Simulation summary

Formula	Space group	Case	Method	Remark	Einstein wavenumber ν̃_E in the stiffest direction with the remaining atoms held fixed [cm-1]	Einstein wavenumber along the intermediate principal axis (all other atoms fixed) [cm-1]	Lowest principal Einstein frequency of the atom with the rest of the lattice held fixed [cm-1]
4H-silicon carbide	-	carbon self-interstitial, 4H polytype, charge 0, Cs symmetry, atom: the defect's C, with 1 C and 2 Si as neighbours	DFT-r2SCAN	the ground state's spin is unsure	1084	932	335
α-quartz silicon dioxide	P3_221	carbon-hydrogen pair (C(Si)–H(i)), charge +1, C1 symmetry, atom: the defect's C, with 3 O as neighbours	DFT-r2SCAN	-	1318	1280	645